Q: What does v2-sregTM give for tetragonal Mn-Mo compound MnMo7 (P4/mmm) (+1.6% biaxial strain in the (100) plane)?
A: The DOS near EF (about ±0.2 eV) is 0.768 states/eV per atom and the spin polarisation in the vicinity of the Fermi level is 29.61 %.

Task: estimate the AM05 result for VRh (Pmma).
Answer: DOS near EF (about ±0.2 eV) 1.408 states/eV per atom and mean Fermi velocity ⟨vF⟩ 2.802 10⁵ m/s